BiIn3S4 (Cc, no. 9), Bi_{i} defect, at the chemical potential limit most favorable to the defect; r2SCAN+rVV10 with HSE06 band edges (remark: further charges may be stable); energy of formation for net charge +3 with the electron chemical potential at the VBM -0.56 eV; energy of formation for net charge +2 with the electron chemical potential at the VBM -0.12 eV; energy of formation for net charge +1 with the electron chemical potential at the VBM 0.41 eV; energy of formation for net charge 0 with the electron chemical potential at the VBM 1.60 eV
CdI2-type nickel(IV) oxide; r2SCAN+U+rVV10; first-neighbor distance r(Ni–O) 1.86 Å
ThNiIn (P-62m), (0001) surface, ending in Ni2In3 over Th3Ni; r2SCAN meta-GGA; electron work function 4.5 eV
(100)-oriented Ga2Ge2O7 surface (P21/c, no. 14), O termination above Ga, from the bulk band edges; r2SCAN meta-GGA; electron affinity (EA) 5.6 eV
La4Bi2S9 (Pnma, no. 62), V_{La} defect, 4c site (0.32, 0.25, 0.27), most favorable growth conditions for this defect; r2SCAN+rVV10 with HSE06 band edges (remark: further charges may be stable); defect formation energy at mid-gap 2.13 eV
CrO (Cccm), (110) surface, ending in half a plane of Cr over CrO2; r2SCAN+U; scalar surface stress ½ Tr f (positive if tensile) 0.6 N/m
(101)-oriented beta-yttrium(III) fluoride surface, F termination above F; r2SCAN meta-GGA; surface energy per unit area 0.7 J/m²
monoclinic hafnium(IV) oxide, Mn_{i} defect; r2SCAN with HSE06 band edges (remark: further charges may be stable); no. of unpaired e⁻ (charge +4) 3; no. of unpaired e⁻ (charge +3) 4; no. of unpaired e⁻ (charge +2) 3; no. of unpaired e⁻ (charge -1) 2; no. of unpaired e⁻ (charge -2) 1